Calculated properties

PET-MAD-S 1.6 (machine-learned potential) run on ordered Mg0.5Zn0.5Sc2Se4 (space group F-43m, cubic) finished: ΔEf = -1.75 eV atom⁻¹
r2SCAN run on Mn-Pd-Au compound MnPd9Au2 (space group P4/mmm, tetragonal), point defect Ag_{Au}, 1 out of 4 finished: a = 3.925 Å, unit-cell parameter c = 11.91 Å, ⟨dNN⟩ (dopant site, 12-fold coordination) = 2.802 Å, relative change in volume per atom = -0.133 %